DFT results

1. Mg4Pd2Sn5 (P2/m), neutral Mg vacancy (V_Mg) (next to 4 Pd), 33-atom simulation cell, with respect to the elemental phases: r²SCAN formation energy 1.52 eV
2. Ba2MgAl3Ge4 (P-4m2), neutral Al vacancy (4-fold site), 30-atom cell, from the pure elements: MS-PBEl (remark: doubtful: it includes the strain energy of another functional's geometry) formation energy -0.39 eV
3. Sr2Ni4SnSb3 (P-4m2), neutral Sn-on-Sr antisite, 30-atom cell, from the pure elements: N12 (remark: doubtful: it includes the strain energy of another functional's geometry) formation energy 2.05 eV
4. SrY2Te4 (P2/m), neutral Sr vacancy (V_Sr), 28-atom simulation cell, with respect to the elemental phases: r²SCAN formation energy 5.41 eV
5. ordered In0.4Ga0.6N (Cm), neutral antisite Ga on the In sublattice (Ga_In) (site 2 of 2), 30-atom simulation cell, with respect to the elemental phases: PBEsol (remark: doubtful: it relaxed to a cell whose proportions differ from the given one's by over 8%) formation energy -1.52 eV
6. La3Pt4Ge4 (Immm), neutral Ge vacancy (5-fold site), 33-atom cell, from the pure elements: PET-OMat-S (machine-learned potential) formation energy 2.13 eV
7. SnGe3Te4 (Pm), neutral Ge vacancy (site 3 of 3), 32-atom cell, from the pure elements: rVV10 formation energy 0.82 eV
8. In5N3P2 (R3m), neutral N vacancy (site 1 of 3), 30-atom cell, from the pure elements: HSE06 (remark: doubtful: it includes the strain energy of another functional's geometry) formation energy 1.25 eV